Crystal & Space group & Case & Functional & Remark & Result \\
\hline
intermetallic Fe5Ga & Cmmm, No. 65 & V_Ga⁰, Ga-rich conditions & r2SCAN & ends as Fe on Ga's site beside a vacancy of Fe & unrelaxed E_form 2.69 eV; change in net magnetic moment -0.1 μ_B \\
Heusler InMgNi2 & Fm-3m, No. 225 & V_Ni⁰, Ni-rich conditions & r2SCAN & - & unrelaxed E_form 0.16 eV; change in net magnetic moment 0.0 μ_B \\
Co5B2P & I4/mcm & neutral P vacancy, P-rich & r2SCAN & - & unrelaxed E_form 2.50 eV; change in net magnetic moment -0.2 μ_B \\
BK3S3 & P21/c, No. 14 & V_K⁰, Wyckoff position 4e at (0.28, 0.68, 0.89), K-rich limit & r2SCAN+rVV10 & - & unrelaxed E_form 3.47 eV \\
MgB2C2 & Cmce & neutral B vacancy, site 8e at 0.25 0.09 0.25, B-rich & r2SCAN & - & unrelaxed E_form 5.97 eV; change in net magnetic moment 1 μ_B \\
lutetium scandium oxide (Lu3ScO6) & R-3, No. 148 & V_O⁰, Wyckoff site 18f, x = 0.03, y = 0.21, z = 0.4, O-rich chemical potential & r2SCAN & - & unrelaxed E_form 7.05 eV; change in net magnetic moment 0.0 μ_B \\
Heusler Pd2SnTi & - & V_Sn⁰, Sn-rich conditions & r2SCAN & Another defect let the crystal relax to a form that is 5 meV per atom lower, so the crystal may be unstable, though in a metal so small a gain may come from the sampling of k-points & unrelaxed E_form 2.66 eV; change in net magnetic moment 0.0 μ_B \\
Co23B6 & Fm-3m & neutral Co vacancy, site 4a at 0 0 0, Co-rich & r2SCAN & - & unrelaxed E_form 0.96 eV; change in net magnetic moment -1.1 μ_B \\